First-principles data

Calculations on the band of the N-H stretch of weakly hydrogen-bonded NH2 bonded to Hf and Si (the lower in wavenumber of 2 such; one mode per cell) at the reacting site after the step N-H* + Hf(NEtMe)4 → N-Hf(NEtMe)3* + HNEtMe on α-cristobalite SiO$_2$(101) surface with 4.9 NH$_2$/nm² (1.6 nm² cell) with DFT-PBEsol (remark: not checked against measurements; one of several forms of this termination; the product may have lower forms; rough, from few k-points) yield an IR band intensity per simulation cell (sum over both field directions parallel to the surface) of 510 km/mol.